DFT results

r2SCAN meta-GGA run on B3ErLi6O9 (P21/c) (remark: 4f moments left out) finished: effective volume of the most weakly bound Li atom = -0.4 Å^3, ΔM_tot of the cell on removal of one Li atom = 0.99 μB
r2SCAN meta-GGA run on BGeLiO4 (I-4) finished: effective volume of the most weakly bound Li atom = -2.1 Å^3, ΔM_tot of the cell on removal of one Li atom = 1 μB